| compound | space group | method | result |
|---|---|---|---|
| Au3AgSr4 | No. 25 | r2SCAN | ρ × λ (worst axis) 27.3 ×10⁻¹⁶ Ω m² |
| SnZnRh2 | No. 123 | r2SCAN | ρ × λ (worst axis) 22.0 ×10⁻¹⁶ Ω m² |
| Ca2MgAu2 | C2/m | r2SCAN | ρ × λ (worst axis) 20.2 ×10⁻¹⁶ Ω m² |
| Ir2RhMg | No. 74 | r2SCAN | ρ × λ (worst axis) 8.56 ×10⁻¹⁶ Ω m² |
| K2AlI6O18 | No. 148 | r2SCAN | ρ × λ (worst axis) 285 ×10⁻¹⁶ Ω m²; degree of transport spin polarisation -70 % |
| Ga12TiY3 | No. 123 | r2SCAN | ρ × λ (worst axis) 17.3 ×10⁻¹⁶ Ω m² |
| GaRuY2 | No. 123 | r2SCAN | ρ × λ (worst axis) 16.0 ×10⁻¹⁶ Ω m² |
| Ca4GeBi | No. 15 | r2SCAN | ρ × λ (worst axis) 595 ×10⁻¹⁶ Ω m²; degree of transport spin polarisation -3 % |
| Pd2CaSiAs | No. 107 | r2SCAN | ρ × λ (worst axis) 18.3 ×10⁻¹⁶ Ω m² |
| PtRh5Cr6 | No. 71 | r2SCAN | ρ × λ (worst axis) 8.91 ×10⁻¹⁶ Ω m² |
| Pb3NiTb5 | No. 193 | r2SCAN | ρ × λ (worst axis) 38.8 ×10⁻¹⁶ Ω m² |
| Fe4LaGe6 | No. 121 | r2SCAN | ρ × λ (worst axis) 328 ×10⁻¹⁶ Ω m² |
| Sn4Ga5 | No. 139 | r2SCAN | ρ × λ (worst axis) 7.44 ×10⁻¹⁶ Ω m² |
| Rh2Sr2Sb | No. 15 | r2SCAN | ρ × λ (worst axis) 96.7 ×10⁻¹⁶ Ω m² |
| RuCo3Zr4 | No. 47 | r2SCAN | ρ × λ (worst axis) 14.2 ×10⁻¹⁶ Ω m²; degree of transport spin polarisation 15 % |
| Al2Ga5Zn | No. 2 | r2SCAN | ρ × λ (worst axis) 7.53 ×10⁻¹⁶ Ω m² |